Relaxed structures from a DFT study of a regular Al-O bond near the interface of Al2O3 on In-terminated InAs(001)

They can include metastable forms and reference structures, such as a clean host or a free molecule. Learned potentials proposed many of the starting structures, and made any amorphous part.

A reaction's end (Al62As40H4In48O104), relaxed in r2SCAN:
258
Lattice="12.2171 0 0 0 12.2171 0 -0.1269 -0.2775 28.9809" pbc="T T T"
In 3.283 5.441 0.017
O 10.136 10.031 -0.003
In 2.686 0.172 0.327
In 8.948 6.126 0.539
In 6.305 8.737 0.496
In 11.938 9.033 0.477
In 6.159 2.972 0.596
In 9.214 11.845 0.627
As 1.385 4.179 1.435
As 4.444 7.311 1.635
As 1.458 10.565 1.772
As 10.737 1.325 1.902
As 4.408 1.477 1.859
As 7.404 10.589 1.986
As 7.555 4.56 2.102
As 10.642 7.399 2.054
In 0.081 5.791 3.228
In 3.005 8.954 3.198
In 2.862 3.003 3.324
In 9.166 2.923 3.362
In 9.061 9.025 3.386
In 0.027 12.047 3.441
In 5.901 12.142 3.434
In 5.913 6.028 3.469
As 1.508 7.427 4.786
As 1.492 1.409 4.932
As 7.569 1.401 4.861
As 4.416 4.439 4.927
As 10.719 4.411 4.877
As 7.525 7.529 4.924
As 4.449 10.479 4.86
As 10.628 10.535 4.897
In 9.111 5.953 6.338
In 12.166 8.941 6.341
In 6.03 2.918 6.389
In 6.033 9.053 6.443
In 2.995 12.049 6.409
In 9.079 12.067 6.401
In 12.149 2.882 6.456
In 2.965 5.997 6.466
As 4.54 1.355 7.927
As 10.588 1.373 7.947
As 7.576 4.449 7.895
As 10.619 7.455 7.908
As 1.444 10.512 7.887
As 1.445 4.427 7.966
As 4.549 7.494 7.966
As 7.56 10.571 7.972
In 3 2.886 9.439
In 9.094 8.989 9.442
In 3.038 9.077 9.426
In 12.13 12.034 9.416
In 9.063 2.921 9.453
In 6.07 5.939 9.485
In 12.09 5.909 9.477
In 6.06 12.107 9.525
As 1.518 7.46 10.829
As 1.431 1.366 10.945
As 4.548 4.359 10.985
As 7.592 7.468 11.014
As 10.623 10.53 10.956
As 4.502 10.599 11.031
As 7.575 1.444 11.051
As 10.572 4.384 11.052
In 0.042 8.983 12.332
In 2.985 5.944 12.389
In 9.14 -0.118 12.496
In 2.972 -0.045 12.543
In 12.121 2.819 12.534
In 6.039 9.011 12.508
In 9.102 5.963 12.605
In 6.026 2.903 12.651
As 4.407 7.49 13.918
As 10.855 7.467 13.872
As 1.445 10.533 13.947
As 1.46 4.426 13.953
As 7.519 10.649 13.954
As 10.718 1.257 14.167
As 4.453 1.386 14.214
As 7.475 4.519 14.206
In 9.237 9.093 15.14
In 8.794 2.579 15.383
In 3.18 3.285 15.534
In 0.019 5.927 15.52
In 2.944 9.113 15.535
H 8.233 7.685 15.627
In 5.74 5.99 15.655
In 12.048 11.624 15.689
In 5.877 11.886 15.714
O 7.183 1.346 16.018
H 9.123 11.785 15.984
O 4.746 10.079 16.122
O 11.033 9.852 16.246
H 9.526 -0.052 16.477
O 4.005 5.008 16.521
O 10.912 5.082 16.75
O 6.401 7.537 16.939
O 1.389 6.719 16.979
O 3.792 7.696 17.148
O 1.175 0.064 17.218
Al 5.181 8.76 17.221
O 2.36 2.612 17.34
O 8.362 9.765 17.309
O 8.918 2.638 17.44
O 1.743 9.621 17.474
Al 3.029 6.106 17.59
O 9.754 7.687 17.582
Al 7.969 8.032 17.608
Al 9.807 5.916 17.729
Al 7.233 1.365 17.792
O 11.428 1.748 17.821
O 8.152 5.318 17.779
Al 10.692 9.2 17.843
O 5.982 0.083 17.934
Al 0.901 1.67 17.93
Al 1.298 8.075 18.126
Al 1.844 11.138 18.385
O 8.597 0.471 18.545
Al 8.201 3.778 18.573
O 5.73 9.631 18.606
Al 8.657 10.957 18.556
O 6.699 2.806 18.738
Al 9.956 1.747 18.751
O 10.426 10.692 18.791
O 11.97 8.472 18.912
O 3.414 11.46 18.925
Al 2.914 3.136 18.96
O 2.593 4.877 18.954
Al 5.092 11.233 18.995
O 2.404 7.362 19.305
O 7.575 7.682 19.34
O 5.496 5.139 19.44
O 9.993 5.866 19.479
O 1.573 2.127 19.594
O 9.182 3.05 19.879
Al 6.354 6.512 19.923
O 0.774 11.535 19.879
O 8.034 10.211 19.974
O 4.209 2.646 20.088
Al 5.774 3.552 20.058
Al 6.563 9.168 20.212
Al 11.182 11.522 20.158
O 10.603 0.946 20.339
O 0.211 6.192 20.335
O 5.253 7.841 20.349
Al 1.925 5.707 20.421
O 11.529 3.404 20.488
Al 11.113 5.051 20.544
Al 3.54 7.925 20.538
Al 11.627 7.84 20.567
Al 9.04 6.627 20.821
O 5.537 10.79 20.769
Al 0.818 2.804 21.037
O 9.884 8.165 20.958
O 2.966 9.432 21.234
O 7.444 6.081 21.265
Al 1.527 -0.047 21.413
Al 10.079 2.412 21.384
Al 8.923 9.738 21.448
O 3.084 6.521 21.496
O 10.602 10.54 21.527
O 3.283 0.095 21.619
Al 4.212 1.654 21.644
O 6.675 3.592 21.585
O 1.704 4.238 21.569
O 5.911 1.094 21.663
O 10.095 5.541 21.877
O 7.346 8.813 21.948
Al 4.077 10.662 21.93
O 0.297 8.293 21.963
O 0.823 1.413 22.108
Al 6.591 11.749 22.25
O 8.755 1.691 22.362
O 8.27 11.177 22.356
Al 1.655 9.35 22.513
O 0.839 10.949 22.467
Al 7.058 2.186 22.613
Al 7.073 5.156 22.733
O 3.813 2.713 22.936
O 10.974 2.99 22.94
O 5.265 5.181 23
Al 4.02 6.424 22.964
Al 11.416 10.779 23.101
O 4.818 7.934 23.161
O 5.354 10.943 23.177
Al 1.493 4.59 23.351
O 0.123 5.628 23.402
Al 6.529 8.165 23.397
Al 8.972 0.215 23.455
O 10.846 0.23 23.509
O 8.454 4.348 23.525
Al 10.432 4.979 23.588
O 3.01 10.406 23.599
Al 12.066 1.712 23.653
O 7.145 0.589 23.796
Al 0.014 7.444 23.794
O 1.791 8.235 23.839
Al 4.776 3.744 23.919
O 2.834 5.582 24.04
O 7.219 6.628 23.986
O 6.327 2.862 24.188
O 11.494 9.382 24.174
O 1.068 3.154 24.275
O 10.467 6.748 24.295
Al 4.256 11.325 24.453
O 6.572 9.093 24.976
O 8.935 11.353 24.955
O 4.48 0.702 25.061
Al 8.341 3.639 25.131
Al 2.677 9.181 25.065
O 0.638 0.909 25.234
Al 6.483 1.295 25.338
O 10.071 4.16 25.342
Al 7.491 10.482 25.54
O 4.499 4.529 25.553
Al 3.401 5.956 25.723
O 0.373 7.528 25.684
Al 7.322 6.413 25.777
O 3.573 7.756 25.775
O 4.214 10.164 25.785
O 8.174 2.019 25.9
Al 1.312 2.474 25.878
Al 11.994 9.28 25.898
Al 10.456 6.912 26.026
O 1.445 10.155 26.004
O 7.257 4.634 26.165
Al 5.207 8.445 26.182
O 6.449 11.748 26.227
O 11.396 10.928 26.412
Al 0.692 11.787 26.409
O 8.753 7.122 26.493
Al 4.096 1.404 26.639
O 5.847 6.876 26.562
Al 9.715 11.184 26.55
O 5.644 2.254 26.722
O 2.764 2.402 26.746
Al 5.666 4.053 26.775
Al 10.899 4.046 26.875
O 10.741 8.449 26.943
O 8.434 9.977 26.933
O 0.174 3.132 27.021
O 2.291 5.649 27.058
O 11.405 5.726 27.069
Al 5.113 10.989 27.121
Al 0.763 6.607 27.165
Al 8.729 1.794 27.606
O 4.043 -0.019 27.747
O 9.532 0.23 27.703
O 5.512 9.408 27.728
Al 9.105 8.58 27.764
O 10.054 2.912 27.945
O 0.965 0.359 27.992
H 9.106 5.05 28.045
O 5.023 4.264 28.406
O 0.976 7.595 28.537
O 7.552 1.566 28.846
In 11.938 2.039 28.807
O 8.025 7.739 28.936

A reaction's end (Al62As40H4In48O104), relaxed in r2SCAN:
258
Lattice="12.2171 0 0 0 12.2171 0 -0.1269 -0.2775 28.9809" pbc="T T T"
In 3.299 5.501 0.025
O 10.168 10.078 0.013
In 2.706 0.204 0.324
In 6.324 8.765 0.521
In 11.969 9.071 0.502
In 6.181 3.025 0.62
In 8.964 6.148 0.566
In 9.242 11.885 0.661
As 1.396 4.217 1.419
As 4.453 7.352 1.655
As 1.474 10.613 1.786
As 10.767 1.392 1.884
As 4.427 1.509 1.859
As 7.417 10.63 2.001
As 7.564 4.603 2.143
As 10.658 7.436 2.067
In 0.085 5.818 3.245
In 3.012 8.992 3.224
In 2.866 3.029 3.319
In 9.178 2.954 3.385
In 9.068 9.059 3.402
In 0.022 12.098 3.446
In 5.908 6.063 3.5
In 5.908 12.175 3.455
As 1.509 7.458 4.803
As 1.493 1.449 4.938
As 7.575 1.433 4.882
As 10.727 4.445 4.903
As 4.403 4.468 4.936
As 7.524 7.571 4.94
As 4.451 10.516 4.883
As 10.63 10.578 4.903
In 6.024 2.954 6.403
In 9.105 5.991 6.357
In 12.161 8.982 6.354
In 2.976 12.078 6.427
In 9.071 12.088 6.428
In 12.162 2.917 6.487
In 2.958 6.021 6.491
In 6.029 9.082 6.472
As 4.512 1.4 7.93
As 7.563 4.49 7.907
As 10.606 7.507 7.918
As 1.439 10.533 7.913
As 10.602 1.386 7.956
As 1.445 4.467 8.01
As 4.541 7.518 7.99
As 7.545 10.598 8.005
In 9.073 2.95 9.433
In 6.002 -0.085 9.527
In 2.996 2.913 9.491
In 6.057 5.968 9.523
In 12.08 5.976 9.495
In 9.081 9.016 9.486
In 3.019 9.081 9.464
In 12.121 12.043 9.458
As 1.483 7.507 10.897
As 1.416 1.388 10.98
As 7.544 1.481 10.99
As 4.549 4.389 11.043
As 10.56 4.43 11.025
As 10.598 10.555 11.007
As 7.575 7.491 11.063
As 4.455 10.635 11.058
In 2.936 5.948 12.438
In 0.021 9.039 12.438
In 9.097 -0.023 12.473
In 12.068 2.856 12.528
In 6.024 9.077 12.526
In 2.886 -0.07 12.615
In 9.082 5.941 12.63
In 6.088 2.921 12.663
As 10.871 7.382 13.889
As 4.358 7.563 13.911
As 1.496 4.337 14.006
As 7.559 10.683 13.97
As 10.646 1.317 14.124
As 1.272 10.664 14.1
As 4.526 1.351 14.177
As 7.529 4.475 14.304
In 9.235 9.029 15.11
In 3.349 3.263 15.53
In 5.74 6.025 15.545
H 8.083 7.695 15.522
In 2.864 9.167 15.523
In 8.899 2.579 15.622
In 0.003 5.791 15.551
In 5.883 11.843 15.709
In 11.792 11.758 15.92
O 7.212 1.438 16.245
O 10.99 9.716 16.217
O 4.695 10.066 16.169
O 4.054 5.035 16.46
O 10.834 5.064 16.799
O 1.367 6.574 17.004
O 6.316 7.458 16.994
O 1.412 -0.021 17.146
H 10.628 0.149 17.095
O 3.702 7.679 17.191
Al 5.103 8.713 17.24
O 8.113 9.775 17.213
O -0.006 2.247 17.295
O 2.984 2.466 17.431
O 1.635 9.499 17.444
O 9.622 7.699 17.505
Al 3.034 6.033 17.557
Al 7.862 8.059 17.582
O 9.457 2.608 17.735
Al 1.475 1.597 17.786
Al 9.75 5.945 17.761
Al 10.741 9.078 17.81
Al 6.937 1.259 17.945
O 8.202 5.145 17.915
O 5.701 0.064 18.004
Al 1.269 7.945 18.123
H 9.131 0.842 18.26
Al 1.804 10.995 18.336
O 8.353 0.312 18.523
Al 11.056 2.453 18.517
Al 8.592 10.79 18.506
O 5.676 9.561 18.641
Al 8.425 3.656 18.747
O 10.334 10.542 18.763
O 11.927 8.311 18.9
O 6.937 2.694 18.954
O 2.653 4.831 18.958
Al 3.086 3.126 19.081
Al 4.976 11.111 19.081
O 3.29 11.224 19.109
O 7.573 7.65 19.341
O 5.532 5.029 19.443
O 2.325 7.298 19.357
O 10.058 6.107 19.491
O 1.744 2.025 19.574
O 11.834 3.529 19.727
O 0.711 11.467 19.75
O 10.717 1.097 19.907
Al 6.353 6.439 19.882
O 7.976 10.185 19.982
Al 11.152 11.546 19.977
O 4.346 2.601 20.2
Al 5.881 3.512 20.156
O 9.408 3.562 20.222
Al 6.528 9.099 20.247
O 5.234 7.74 20.337
Al 1.857 5.617 20.404
O 0.146 6.031 20.405
Al 10.921 4.881 20.463
Al 3.518 7.821 20.535
Al 11.542 7.628 20.555
Al 8.986 6.718 20.812
O 5.529 10.699 20.824
Al 0.687 2.73 20.955
O 9.858 8.235 21.011
Al 1.655 -0.168 21.215
Al 10.001 2.218 21.224
O 7.427 6.069 21.261
O 2.991 9.325 21.274
Al 8.925 9.753 21.433
O 10.574 10.703 21.435
O 3.055 6.418 21.495
O 3.384 -0.005 21.63
O 1.629 4.149 21.551
O 5.972 1.039 21.693
Al 4.248 1.577 21.713
O 6.765 3.558 21.668
O 10.113 5.662 21.867
O 0.225 8.204 21.941
O 1.022 1.266 21.968
O 7.326 8.788 21.959
Al 4.091 10.546 22.019
O 11.369 2.773 22.201
O 8.807 1.621 22.337
O 0.898 10.868 22.316
Al 6.598 11.679 22.262
Al 1.605 9.244 22.427
O 8.28 11.14 22.397
Al 7.088 2.125 22.663
Al 7.083 5.155 22.738
O 3.891 2.634 23.014
O 5.269 5.148 22.985
Al 4.001 6.369 22.952
Al 11.481 10.8 22.983
O 4.804 7.889 23.148
O 5.402 10.892 23.237
Al 1.395 4.577 23.296
Al 0.035 1.588 23.45
Al 6.511 8.152 23.417
Al 9.011 0.162 23.49
O 10.907 0.248 23.451
O 8.522 4.432 23.522
O 0.029 5.628 23.497
Al 10.311 5.284 23.616
O 3.046 10.39 23.629
O 7.206 0.597 23.83
Al -0.002 7.487 23.777
O 1.779 8.217 23.815
Al 4.822 3.728 23.947
O 2.783 5.524 24.024
O 7.209 6.622 24.017
O 11.542 9.456 24.125
O 6.423 2.895 24.219
O 0.96 3.088 24.155
O 10.408 6.942 24.309
Al 4.286 11.321 24.484
O 6.586 9.084 25.001
Al 2.69 9.173 25.03
O 8.98 11.338 24.984
O 4.564 0.698 25.067
O 0.773 0.828 25.12
Al 8.35 3.669 25.116
O 10.124 4.183 25.244
Al 6.536 1.296 25.381
O 4.546 4.582 25.545
Al 7.516 10.474 25.567
Al 3.368 5.941 25.692
O 0.336 7.559 25.674
O 3.594 7.743 25.741
Al 1.321 2.43 25.764
Al 7.341 6.451 25.82
O 4.234 10.167 25.82
O 8.227 2.047 25.903
Al 12.004 9.333 25.869
O 1.469 10.139 25.993
Al 10.487 6.995 26.056
O 7.295 4.665 26.177
Al 5.208 8.458 26.223
O 6.495 11.757 26.259
O 11.431 10.98 26.403
Al 0.756 11.787 26.374
O 8.784 7.146 26.532
Al 4.122 1.439 26.61
O 2.802 2.459 26.579
O 5.888 6.915 26.639
Al 9.747 11.19 26.597
O 5.67 2.292 26.717
Al 5.693 4.096 26.789
Al 10.955 4.056 26.783
O 0.204 3.107 26.914
O 10.753 8.529 26.947
O 2.284 5.671 27.05
O 11.413 5.744 27.038
O 8.445 9.998 26.972
Al 5.135 11.017 27.141
Al 0.768 6.635 27.155
Al 8.774 1.837 27.612
O 4.06 0.029 27.735
O 9.547 0.258 27.723
Al 9.125 8.614 27.808
O 5.516 9.437 27.763
O 1.024 0.405 27.939
O 10.107 2.96 27.889
H 9.097 5.054 28.082
O 5.027 4.293 28.409
O 0.973 7.618 28.528
O 7.585 1.655 28.843
In 11.985 2.086 28.763
O 8.052 7.774 28.977

A reaction's end (Al62As40H4In48O104), relaxed in r2SCAN:
258
Lattice="12.2171 0 0 0 12.2171 0 -0.1269 -0.2775 28.9809" pbc="T T T"
In 3.286 5.493 0.018
In 2.682 0.2 0.329
In 6.311 8.752 0.499
In 11.951 9.076 0.503
In 6.166 3.02 0.611
In 8.957 6.141 0.566
In 9.224 11.879 0.664
As 1.389 4.21 1.421
As 4.448 7.341 1.655
As 1.466 10.602 1.792
As 10.758 1.38 1.89
As 4.418 1.5 1.856
As 7.406 10.611 1.998
As 7.555 4.592 2.138
As 10.65 7.433 2.067
In 0.084 5.817 3.243
In 3.012 8.984 3.227
In 2.867 3.024 3.321
In 9.172 2.949 3.385
In 9.061 9.051 3.408
In 5.908 6.054 3.501
In 0.021 12.088 3.453
In 5.908 12.169 3.45
As 1.512 7.449 4.808
As 1.499 1.438 4.941
As 7.573 1.426 4.884
As 10.728 4.439 4.899
As 4.409 4.456 4.943
As 7.527 7.556 4.947
As 4.456 10.509 4.883
As 10.632 10.563 4.912
In 6.03 2.945 6.418
In 9.115 5.981 6.366
In 12.162 8.963 6.367
In 2.989 12.072 6.434
In 9.079 12.088 6.427
In 12.165 2.909 6.48
In 2.965 6.013 6.494
In 6.036 9.077 6.472
As 7.58 4.479 7.922
As 10.621 7.476 7.945
As 1.441 10.529 7.913
As 4.529 1.382 7.951
As 10.6 1.396 7.961
As 1.453 4.448 8.007
As 4.555 7.508 7.989
As 7.566 10.587 8.001
In 12.121 12.048 9.447
In 6.05 -0.092 9.539
In 3.001 2.904 9.496
In 9.087 2.954 9.469
In 12.091 5.924 9.523
In 6.079 5.968 9.531
In 9.091 9.005 9.49
In 3.031 9.077 9.45
As 1.512 7.478 10.876
As 1.412 1.377 10.985
As 7.585 1.466 11.035
As 4.577 4.369 11.031
As 4.495 10.611 11.038
As 10.616 10.551 11
As 10.58 4.395 11.105
As 7.595 7.492 11.08
In 2.98 5.938 12.42
In 0.054 9.023 12.389
In 9.11 -0.086 12.516
In 2.949 -0.065 12.561
In 12.096 2.8 12.61
In 6.027 9.058 12.555
In 6.105 2.923 12.684
In 9.12 5.984 12.672
As 4.4 7.505 13.938
As 10.87 7.5 13.925
As 1.504 4.365 13.992
As 1.402 10.594 14.011
As 7.489 10.726 13.999
As 4.49 1.385 14.168
As 10.625 1.251 14.252
As 7.562 4.486 14.286
In 9.165 9.106 15.15
H 8.098 7.66 15.419
In 3.311 3.275 15.547
In 0.034 5.878 15.494
In 2.92 9.116 15.539
In 5.792 5.989 15.608
In 8.848 2.591 15.652
In 5.829 11.937 15.748
In 12 11.736 15.794
O 7.074 1.58 16.168
O 10.992 9.912 16.232
O 4.724 10.071 16.159
O 4.073 5.012 16.5
O 10.889 5.068 16.712
O 1.405 6.588 16.98
O 6.377 7.47 16.998
O 1.489 -0.085 17.099
O 3.776 7.676 17.2
Al 5.169 8.732 17.236
O 8.253 9.688 17.216
O 2.702 2.507 17.394
O 9.71 7.679 17.443
O 1.642 9.468 17.421
O 11.856 1.614 17.5
Al 3.062 6.047 17.584
Al 7.936 7.993 17.62
O 9.401 2.801 17.68
Al 9.799 5.918 17.693
Al 10.736 9.139 17.791
Al 7.064 1.253 17.893
Al 1.308 1.494 17.858
O 8.176 5.25 17.858
O 5.676 0.163 17.968
Al 1.252 7.931 18.12
O 8.454 0.291 18.161
Al 1.833 10.949 18.335
Al 8.627 10.866 18.436
O 5.773 9.622 18.599
Al 10.785 2.295 18.659
Al 8.348 3.747 18.718
O 10.392 10.615 18.727
O 6.903 2.726 18.903
O 11.92 8.335 18.888
O 2.639 4.821 18.96
Al 5.024 11.158 19.034
Al 2.997 3.098 19.056
O 3.332 11.162 19.078
O 2.342 7.287 19.328
O 5.538 5.053 19.45
O 10.037 6.055 19.439
O 7.618 7.643 19.368
O 1.688 1.979 19.597
O 11.786 3.469 19.663
O 0.718 11.498 19.729
Al 6.349 6.466 19.893
O 8.038 10.204 19.937
Al 11.141 11.554 20.004
H 8.161 0.638 20.075
O 10.621 1.065 20.08
Al 5.849 3.503 20.126
O 4.293 2.605 20.166
O 9.37 3.506 20.188
Al 6.565 9.152 20.218
O 5.241 7.794 20.287
Al 10.92 4.857 20.413
Al 1.849 5.612 20.397
O 0.135 6.031 20.356
Al 11.549 7.642 20.546
Al 3.524 7.829 20.519
H 7.747 0.968 20.596
Al 8.982 6.709 20.763
O 5.549 10.744 20.792
Al 0.615 2.724 20.951
O 9.862 8.219 20.991
Al 1.617 -0.14 21.22
Al 9.912 2.239 21.324
O 7.422 6.079 21.265
O 2.982 9.331 21.253
Al 8.933 9.771 21.415
O 10.581 10.668 21.44
O 1.582 4.143 21.529
O 3.055 6.419 21.475
O 3.349 0.013 21.601
Al 4.192 1.609 21.707
O 6.723 3.551 21.66
O 5.898 1.06 21.764
O 10.104 5.628 21.823
O 0.243 8.202 21.927
O 7.324 8.829 21.943
O 0.974 1.28 21.985
Al 4.081 10.57 21.962
O 11.332 2.814 22.216
O 0.877 10.878 22.305
Al 6.583 11.693 22.275
Al 1.613 9.264 22.432
O 8.284 11.181 22.385
O 8.785 1.731 22.546
Al 7.022 2.142 22.71
Al 7.057 5.17 22.734
Al 3.982 6.379 22.946
O 3.822 2.671 23.005
O 5.249 5.156 22.993
Al 11.466 10.805 22.987
O 4.795 7.897 23.11
O 5.369 10.874 23.207
Al 1.375 4.568 23.282
Al 6.497 8.178 23.395
Al 8.979 0.176 23.54
O 10.882 0.25 23.456
Al -0.003 1.599 23.465
O 8.49 4.462 23.528
O 0.019 5.633 23.473
Al 10.298 5.28 23.581
O 3.014 10.389 23.603
Al -0.006 7.487 23.759
O 1.774 8.212 23.809
O 7.147 0.559 23.856
Al 4.773 3.742 23.947
O 2.765 5.518 24.01
O 7.181 6.646 24.007
O 11.537 9.452 24.116
O 6.361 2.89 24.237
O 0.932 3.095 24.164
O 10.394 6.936 24.281
Al 4.258 11.314 24.456
O 6.562 9.101 24.99
Al 2.677 9.173 25.022
O 8.961 11.336 25.01
O 4.526 0.685 25.064
O 0.746 0.835 25.129
Al 8.345 3.668 25.11
O 10.117 4.167 25.226
Al 6.499 1.287 25.394
O 4.518 4.587 25.552
Al 7.488 10.483 25.579
Al 3.337 5.94 25.684
O 0.319 7.554 25.661
O 3.585 7.736 25.723
Al 1.298 2.436 25.768
Al 7.322 6.449 25.804
O 4.209 10.163 25.798
O 8.197 2.044 25.898
Al 11.991 9.33 25.859
Al 10.469 6.992 26.028
O 1.455 10.138 25.986
O 7.275 4.661 26.166
Al 5.195 8.455 26.21
O 6.463 11.759 26.281
O 11.417 10.974 26.4
Al 0.737 11.786 26.375
O 8.768 7.134 26.517
Al 4.088 1.431 26.608
O 2.781 2.466 26.58
O 5.885 6.924 26.643
Al 9.732 11.16 26.624
O 5.636 2.282 26.727
Al 5.674 4.089 26.781
Al 10.935 4.053 26.773
O 0.189 3.114 26.925
O 10.725 8.529 26.916
O 2.26 5.674 27.047
O 11.389 5.743 27.022
O 8.407 9.985 26.983
Al 0.742 6.635 27.147
Al 5.093 11.011 27.132
Al 8.754 1.826 27.604
O 4.016 0.019 27.728
O 9.529 0.248 27.727
Al 9.107 8.597 27.791
O 5.475 9.433 27.756
O 1 0.401 27.943
O 10.086 2.951 27.875
H 9.091 5.051 28.08
O 5.017 4.295 28.406
O 0.944 7.628 28.513
O 7.572 1.649 28.842
In 11.96 2.08 28.761
O 8.046 7.764 28.974
O 10.034 9.805 28.964
